DFT-r2SCAN gives the Ca–B complex (Ca_Ga–B_Ga) in hexagonal gallium nitride (defect charge of -1) a Bader charge of N (one atom 3.6 Å from the defect's centre) of -1.66 e, a Bader charge of Ga (mean over 2 atoms 3.9 Å from the defect's centre) of 1.60 e, a Bader charge of Ga (one atom 4.3 Å from the defect's centre) of 1.61 e and a Bader charge of Ga (one atom 4.6 Å from the defect's centre) of 1.61 e.